Simulation summary

At the r2SCAN level, Al₂Se₄O₁₁ [Pc] shows an elastic tensor component C44 of 56.2 GPa, an elastic tensor component C55 of 41.6 GPa, an elastic tensor component C66 of 33.5 GPa, an elastic tensor component C15 of 1.2 GPa, an elastic tensor component C25 of 2.8 GPa and an elastic tensor component C35 of -14.5 GPa.
According to HSE06, VAlCa₂O₅ [Cm] has a theoretical band gap Eg of 2.6 eV.
At the r2SCAN level, Ga₃Ni₅Ge₂ [Cmcm] shows a nickel 3d occupation number per atom of 8.9, a centroid of the occupied Ni 3d PDOS (EF = 0) of -2.28 eV, a gallium 4s occupation number per atom of 1.1, a centroid of the occupied Ga 4s PDOS (EF = 0) of -7.27 eV, a gallium 4p occupation number per atom of 2.3 and a centroid of the occupied Ga 4p PDOS (EF = 0) of -4.49 eV.
According to r2SCAN, Cu₄Ca₃Si₄ [Immm] has a formation energy of -0.4 eV per atom.
According to r2SCAN, Ag₃YLa [Cmcm] has a reflectance at 450 nm of 48 %, a reflectance at 550 nm of 62 %, a reflectance at 633 nm of 63 % and a reflectance at 650 nm of 64 %.
At the r2SCAN level, La2Pd5Al3 [Ibam] shows a N(EF) of 0.53 per eV per atom.
According to r2SCAN+U, KCr(CO3)(PO4) [P21] has an average K Bader charge of 0.91 e, an average Cr Bader charge of 2.16 e, an average C Bader charge of 2.33 e, an average P Bader charge of 3.90 e and an average O Bader charge of -1.33 e.
According to r2SCAN, Ni₉Ta₂Mg [P4/mmm] has an average atomic basin volume of magnesium from Bader analysis of 4.9 Å³, an average atomic basin volume of tantalum from Bader analysis of 12.3 Å³ and an average atomic basin volume of nickel from Bader analysis of 12.6 Å³.
At the r2SCAN+rVV10 level, TmEr₂Na₃Te₆ [C2/m] (remark: 4f levels left out) shows an energy above the ground-state hull of 0.0 meV per atom, a ρ_calc of 6.09 g/cm³ and a ΔEf with SOC of -1.535 eV per atom.
At the r2SCAN+U level, EuCr₂P₄O₁₄ [P1̄] shows a net magnetization of 0.6 μB per atom.
According to r2SCAN, Ga₂Mg₈Ge [C2/m] has an unscreened free-carrier plasma energy ħω_p of 4.51 eV, a smallest eigenvalue of the unscreened plasma frequency tensor of 4.23 eV, a lowest plasmon energy of 12.46 eV, a −Re(ε)/Im(ε) at a wavelength of 633 nm of 0.28, an αs (opaque sample) of 32 % and a daylight transmittance of a 10 nm film of 12 %.
At the r2SCAN level, RhPtSr₂O₆ [C2/m] shows a ΔE to next VB (same spin) of 0.14 eV.
According to r2SCAN+U, MnKCl₃ [Pnma] has a magnitude of e²qQ/h at the Mn site of 21.0 MHz and a highest pure quadrupole resonance frequency of manganese of 5.75 MHz.
According to r2SCAN, RhHf₃Si₃ [Cmcm] has a ratio of absorption cross-section to particle volume for a small sphere suspended in water at wavelengths of 400 to 700 nm of 15 μm²/μm³ and a ratio of absorption cross-section to particle volume for a small sphere suspended in water at wavelengths of 700 to 1350 nm of 5.1 μm²/μm³.
At the r2SCAN level, brizziite (NaSbO₃) shows an elastic tensor component C15 of 5.2 GPa.
At the r2SCAN level, L12 PdCo₃ shows a relative change in magnetic moment per unit volumetric strain, (dM/M)/(dV/V) of 0.38 and a B of 203 GPa.